| Compound | Symmetry | Case | Method | Remark | Result |
|---|---|---|---|---|---|
| In2AsSb | P1 | Se substituting for Sb (site 1 of 2), 1 in 8 | PET-OMat-S (machine-learned potential) | - | substitutional energy -0.7 eV |
| Ta2Pt4Ni3 | - | (001)-cut slab, about 8 Å thick, orientation given in the ordered crystal's axes, with copper in place of the outermost nickel | DFT-r2SCAN | - | density of states within about 0.2 eV of the Fermi energy 0.740 states/eV per atom |
| orthorhombic Sr2ZnPAs(100) slab | Cmc21 | 6.3 Å thin film | DFT-r2SCAN | - | calculated energy band gap 0.6 eV |
| hexagonal TaWS2Te2 | P-6m2 | P replacing Te, 1 of 8 replaced | rVV10 | - | density of states within about 0.4 eV of the Fermi energy 0.585 states/eV per atom |
| orthorhombic K2TlBr3(100) slab | Immm | 9.3 Å thin film | SevenNet-0 (machine-learned potential) | - | surface energy 0.2 J/m2 |
| Hf2TaIr | P4/mmm | neutral Ir vacancy, 32-atom cell | DFT-r2SCAN | - | mean radial shift ⟨Δr⟩ of the defect's first neighbours (negative if inward) -0.051 Å; largest host-atom relaxation distance 0.051 Å |
| trigonal GaAlSeS | P-3m1 | - | DFT (LDA) | - | volume 22 Å^3/atom |
| orthorhombic dicobalt silicide | - | Ge replacing Co (site 1 of 2), 1 of 16 replaced | DFT-PBEsol | - | substitutional energy 1.0 eV |
| tetragonal In2SnTe | I-42d | - | DFT-r2SCAN | - | unit-cell edge length a 6.606 Å; c 13.40 Å |
| tetragonal BaSc2As2 | I4/mmm | - | DFT-r2SCAN | - | volume 27 Å^3/atom |
| orthorhombic BaSr2AlO | Pmmm | neutral vacant O site, 30-atom host supercell | DFT-PBEsol | - | density of states within about 0.4 eV of the Fermi energy 0.749 states/eV per atom |
| monoclinic Mo3Al8 | C2/m | Li replacing Al (site 4 of 4), 1 of 24 replaced | DFT-PBEsol | - | density of states within about 0.4 eV of the Fermi energy 0.330 states/eV per atom |
| Ca2SnSiO6 | C2/m | - | B3LYP | - | shear modulus (VRH average) 91.26 GPa; Young's modulus E in the Hill approximation 230.5 GPa; Γ-point frequency of the computational cell's topmost phonon branch 746.0 cm^-1; Poisson's ratio (Voigt–Reuss–Hill average) 0.263; speed of sound (longitudinal, polycrystalline) 7.637 km/s; transverse sound velocity v_t of the polycrystalline aggregate 4.332 km/s |
| trigonal ordered PdSe0.75S1.25 | P3m1 | - | DFT-r2SCAN | doubtful: it includes the strain energy of another functional's geometry | E_form -0.3 eV/atom |
| Fr2ScTlBr6 | Fm-3m | neutral Tl interstitial, 30-atom cell | DFT-r2SCAN | - | largest host-atom relaxation distance 0.827 Å |
| hexagonal KCuTe(11-20) slab | P-6m2 | 11.0 Å thin film | HLE16 | - | calculated minimum direct energy gap 2.393 eV |